Calculated properties

Within HSE06 ΔSCF on r2SCAN+rVV10 geometries, a Cl atom (in Cl2Hf; bonded to Hf) of reacted HfCl4 (split into Cl2Hf (on N and Si) and 2 × Cl (on Si)) on adsorbate-free β-Si3N4(10-10) (coverage 0.76 × 10¹⁴ cm⁻²) (remark: its lab check passed, but had no case like this; other products may be lower) is found to have a core-level Cl 2p3/2 binding energy (from the vacuum level of the adsorbate-free surface, calibrated to one measured line) of 205.16 eV. Within PBEsol ΔSCF on r2SCAN+rVV10 geometries, a Cl atom (bonded to Si of the surface) of reacted ZrCl4 (split into Cl3Zr (on O) and Cl (on Si)) on CH3-terminated amorphous SiO2 (4.1 Si-CH3 nm⁻²) (coverage 0.69 × 10¹⁴ cm⁻²) (remark: its lab check passed, but had no case like this; one small patch, and a learned potential made the glass; other products may be lower) is found to have a core-level Cl 2p3/2 binding energy (from the vacuum level of the adsorbate-free surface, calibrated to one measured line) of 204.65 eV. Within RPBE ΔSCF on r2SCAN+rVV10 geometries, a Cl atom (bonded to 3 Ru of the surface; one of 3 alike) of the adsorbed product of the step TiCl2* → TiCl* + Cl* (earlier: TiCl4 dissociates at its bond to Cl, then the fragment gives Cl to the face) on pristine Ru(0001) (coverage 0.99 × 10¹⁴ cm⁻²) (remark: its lab check passed, but had no case like this; the product may have lower forms) is found to have a core-level Cl 2p3/2 binding energy (from the Fermi level, calibrated to one measured line) of 198.94 eV. A Cl atom (in ClGe; bonded to Ge) of reacted GeCl4 (split into ClGe (on Ir) and 3 × Cl (on Ir)) on Ir(111), with a quarter layer of O in fcc hollows (2×2) (coverage 0.98 per nm²) was studied in PBEsol ΔSCF on r2SCAN+rVV10 geometries (remark: its lab check passed, but had no case like this; other products may be lower), where its core-level Cl 2p3/2 binding energy (from the Fermi level, calibrated to one measured line) equals 198.34 eV.